## thermal atomic layer deposition of rhodium on the Rh(111) surface from Rh(Me-amd)(CO)2 and Si2H6, doses: 10 Pa for 2 s then 100 Pa for 10 s, with 5 s purges, Me-amd: N,N'-dimethylacetamidinate
a mean-field microkinetic model on RPBE//rev-vdW-DF2 (worse than guessing on published processes) results
remark: this model missed its lab check; the model has no sink for the precursor's carbon, so any that stays limits growth; self-limited growth, with solid RhSi favoured; growth that counts as self-limited may still rise with the dose
net Rh deposition per ALD cycle at 200 °C: 6.2 atoms/nm²
net Rh deposition per ALD cycle at 300 °C: 2.6 atoms/nm²
net Rh deposition per ALD cycle at 400 °C: 3.4 atoms/nm²

## Rh(CH2CHCH2)(CO)2/purge/SiH4/purge sequence for thermal RhSi ALD on MnP-structured RhSi(011) with Si termination (cell axes b < a < c), doses: 10 Pa for 2 s then 100 Pa for 10 s, with 5 s purges
a mean-field microkinetic model on RPBE//rev-vdW-DF2 (worse than guessing on published processes) results
remark: this model missed its lab check; growth from the precursor alone may be false; the model has no sink for the precursor's carbon, so any that stays limits growth; unlimited, CVD-like growth from an endless supply of gas, with solid C favoured; the amount may depend on the film's assumed reach
net Rh deposition per ALD cycle at 300 °C: 13 atoms/nm²
net Si deposition per ALD cycle at 300 °C: 17 atoms/nm²